First-principles data

[r2SCAN] Zr3CoN (space group Cmcm) (remark: the magnetic order is undecided): net magnetic moment μ = 0.16 μ_B/atom
[SCAN] cubic Lu2O3: net magnetic moment μ = 0.00 μ_B/atom
[r2SCAN] GdPtIn2 (space group Cmcm) (remark: the magnetic order is undecided): net magnetic moment μ = 1.82 μ_B/atom
[HSE06] InAlSe3 (space group P61): net magnetic moment μ = 0.00 μ_B/atom
[r2SCAN+rVV10] Ag3Hg2Ga3Te8 (space group P-4): net magnetic moment μ = 0.00 μ_B/atom
[r2SCAN] Co2Sn13 (space group P-1): net magnetic moment μ = 0.00 μ_B/atom
[HSE06] ε-Ag2V4O11: net magnetic moment μ = 0.00 μ_B/atom
[r2SCAN] NaNi47Cu16 (space group I4/mmm): net magnetic moment μ = 0.42 μ_B/atom
[PBEsol] TiNb5C5 (space group Cm): net magnetic moment μ = 0.00 μ_B/atom
[r2SCAN] pyrochlore Tl2Pt2O7: net magnetic moment μ = 0.00 μ_B/atom
[HSEsol] SrPbCl2F2 (space group P4mm): net magnetic moment μ = 0.00 μ_B/atom
[r2SCAN] CePd7Au4 (space group P-1): net magnetic moment μ = 0.00 μ_B/atom
[r2SCAN+rVV10] NaBa2O (space group Cmme): net magnetic moment μ = 0.00 μ_B/atom
[r2SCAN] Rh6SnSb (space group Fm-3m): net magnetic moment μ = 0.00 μ_B/atom
[r2SCAN] RbLi6TaO6 (space group R-3m): net magnetic moment μ = 0.00 μ_B/atom
[r2SCAN] 6H-SrIrO3 (space group C2/c): net magnetic moment μ = 0.20 μ_B/atom
[r2SCAN+D4] BN (space group Fmm2): net magnetic moment μ = 0.00 μ_B/atom
[r2SCAN+rVV10] LaSnBi (space group Cmcm): net magnetic moment μ = 0.00 μ_B/atom
[r2SCAN] La3NiIr2 (space group Cmcm): net magnetic moment μ = 0.00 μ_B/atom
[r2SCAN] Zr2PtAl3 (space group R-3m): net magnetic moment μ = 0.00 μ_B/atom
[r2SCAN+rVV10] alpha-MoO3 (space group Pnma): net magnetic moment μ = 0.00 μ_B/atom
[r2SCAN] Fe3PdN (space group Pm-3m): net magnetic moment μ = 1.76 μ_B/atom
[r2SCAN] Mn3Al9Si (space group P63/mmc): net magnetic moment μ = 0.41 μ_B/atom
[optB86b-vdW] rock salt PbSe: net magnetic moment μ = 0.00 μ_B/atom
[r2SCAN] MgIrO4 (space group P21/c): net magnetic moment μ = 0.00 μ_B/atom
[r2SCAN] Sr3Pt2Ga (space group Cmcm): net magnetic moment μ = 0.00 μ_B/atom
[r2SCAN] Ca24MnRu5O36 (space group P-3): net magnetic moment μ = 0.02 μ_B/atom
[r2SCAN+rVV10] SrCoSi (space group P4/nmm): net magnetic moment μ = 0.00 μ_B/atom
[r2SCAN] Ba2Sr2As2O (space group I4/mmm): net magnetic moment μ = 0.00 μ_B/atom
[r2SCAN] Nb10C7 (space group C2/m): net magnetic moment μ = 0.00 μ_B/atom
[r2SCAN] TlGd7Mo12O48 (space group Cm) (remark: the magnetic order is undecided): net magnetic moment μ = 0.10 μ_B/atom
[PBEsol] macedonite (PbTiO3): net magnetic moment μ = 0.00 μ_B/atom